DFT results

At the PBEsol ΔSCF on r2SCAN+rVV10 geometries level, bare TiC(100) (remark: its lab check passed, but had no case like this; its calibration, in a metal, may not carry over) shows a core-level Ti 2p3/2 binding energy (interior line, in the bulk, from the Fermi level, calibrated to one measured line) of 454.27 eV. At the harmonic transition-state theory on RPBE//rev-vdW-DF2 level, the decomposition of surface-bound CF₃C(O)₂CHC(O)CF₂O to surface-bound CF₂C(O)CHC(CF₃)(O)O and oxygen adatom on Cu(111) shows a log10 of the forward rate constant in s⁻¹ (200 °C) of -2.5, a log10 of the forward rate constant in s⁻¹ (300 °C) of 0.3, a log10 of the forward rate constant in s⁻¹ (400 °C) of 2.2 and a log10 of the backward rate constant in s⁻¹ (300 °C, per site at unit coverages) of 10.6. At the DD-PBE0 on HSE06 geometries level, a W atom occupying a Hf lattice site (W_Hf) in baddeleyite-type hafnium oxide (charge +1, spin 1/2, about C1 symmetry, nucleus: W with 7 O at 1.91 to 2.21 Å, part of the defect and with the most spin) shows a net spin on the atom (in its Voronoi cell) of 0.758 electrons. According to r2SCAN+rVV10, monoclinic ZrO₂, space group P21/c, with Mg on 3.12% and Mo on 3.12% of cation sites (0 GPa, Zr₃₀MgMoO₆₄ quasirandom supercell, single configuration) has an effective coordination number of Mg of 6.0, a mean bond length of Mg of 2.140 Å, an effective coordination number of Zr of 6.7, a mean bond length of Zr of 2.138 Å, an effective coordination number of Mo of 5.9 and a mean bond length of Mo of 1.956 Å. At the DFT (PBEsol) level, the band of the O-H stretch of weakly hydrogen-bonded OH bonded to Si (4 modes per cell) at the reacting site before the step O-H* + MoOCl4 → O-MoOCl3* + HCl on α-cristobalite SiO2(101) with 4.9 single silanols per nm² (1.6 nm² cell) (remark: not checked against measurements; rough, from few k-points) shows an infrared intensity (per cell, summed over both in-plane directions) of 2100 km/mol. According to r2SCAN meta-GGA, polar orthorhombic (Pca21) HfO2 with Y on 12.5% of the cation sites, Si on 6.25% of the cation sites and compensating vacancies on 3.12% of the O sites (stress-free, one quasi-random Hf26Y4Si2O62 cell, uniform polarization reversal with oxygen crossing the cation planes, through Pbcm) (remark: not checked against measurements; the polar phase is strongly distorted) has a switching barrier of 204.6 meV per formula unit, an energy of the reversed state relative to the start, with the dopants left in place of 33.2 meV per formula unit and a spontaneous polarization (half the charge switched along c) of 77.8 μC/cm². According to r2SCAN meta-GGA, the antiphase boundary with (110) as its boundary plane in gallium phosphide in No. 216 (after lateral rigid-body translation from the ideal structure, 2% in-plane biaxial tensile strain, fault spacing 28 Å) (remark: not checked against measurements) has a calculated band gap narrowing of 0.510 eV, a valence band edge relative to the perfect crystal's of 0.342 eV and a conduction band edge relative to the perfect crystal's of -0.168 eV. At the DD-RSH-CAM level, a Sb atom occupying a Si lattice site (Sb_Si) in alpha-silicon nitride in No. 159 (6c Wyckoff site, 4 N neighbors, mean distance 1.74 Å) (remark: a charge may not be stable; the carriers may be the host's own; this method missed its lab check) shows a transition level above valence band (-2/-3) of 6.22 eV, a transition level below conduction band (-2/-3) of 1.03 eV, a transition level above valence band (-3/-4) of 6.37 eV and a transition level below conduction band (-3/-4) of 0.88 eV. According to r2SCAN meta-GGA, P solute atom at an Ru lattice site near the I2 SF on (0001) of ruthenium in No. 194 (remark: not checked against measurements) has a segregation energy (on the site nearest the fault plane, negative if bound) of -0.423 eV. According to HSE06 on HSE06+D3(BJ) geometries, a Si atom (bonded to 4 O at 1.61 to 1.62 Å; 7.1 Å into the amorphous SiO2 from the interface) in a stack of SiO₂ (amorphous) on MoS₂ (monolayer) (remark: one small model of the interface) has an intrinsic-atomic-orbital (IAO) charge of Si (ground state) of 1.84 e. At the r2SCAN ΔSCF on r2SCAN+rVV10 geometries level, a C atom (bonded to 3 H and B, and to Rh of the surface; one of 3 alike) of intact adsorbed BMe3 on bare (111)-oriented rhodium surface (adsorption density 1.01 nm⁻²) (remark: not checked against measurements) shows a core-level C 1s binding-energy shift (relative to C bonded to 3 H and B in gaseous BMe3, after adding the adsorbate-free surface's work function) of -1.15 eV, an initial-state part of the C 1s shift (relative to C bonded to 3 H and B in gaseous BMe3, after adding the adsorbate-free surface's work function) of 1.89 eV and a final-state (screening) part of the C 1s shift (relative to C bonded to 3 H and B in gaseous BMe3, after adding the adsorbate-free surface's work function) of -3.04 eV. At the r2SCAN-D4/SMD//B3LYP-D4 level, the cleavage of the Si–O bond by H₃PO₄ in water for the SiF₃-OGe(OH)₃ cluster model of oxidized SiGe (microsolvated by 3 extra waters, 1 mol/L etchant, associative route) (remark: this method missed its lab check; the change with temperature is unreliable) shows a log10 of the Eyring rate per bond in s⁻¹ (80 °C, 1 mol/L of etchant) of 6.8 and a log10 of the Eyring rate per bond in s⁻¹ (160 °C, 1 mol/L of etchant) of 5.6.